With RPBE on r2SCAN geometries, we obtain for Y solute in zirconium disilicide in Cmcm (element-rich limits at μi = μi(pure element) or where a vacancy formation energy reaches zero, other compounds neglected) (remark: the same calculation in r2SCAN missed its lab check) an equilibrium activation energy Q for diffusion via Zr vacancies in the Zr-rich limit, measured from its lowest-energy site of 7.83 eV and an equilibrium activation energy for diffusion by the Zr vacancy mechanism, relative to its most stable site (Si-rich limit) of 6.17 eV.

Calculations on Ir solute in zirconium boride in P6/mmm (element-rich limits at μi = μi(pure element) or where a vacancy formation energy reaches zero, other compounds neglected) with PBEsol on r2SCAN geometries (remark: the same calculation in r2SCAN missed its lab check; may not be converged with the cell's size; this route is in doubt) yield an equilibrium activation energy Q for diffusion via Zr vacancies in the Zr-rich limit, measured from its lowest-energy site of 12.36 eV and an equilibrium activation energy for diffusion by the Zr vacancy mechanism, relative to its most stable site (B-rich limit) of 6.72 eV.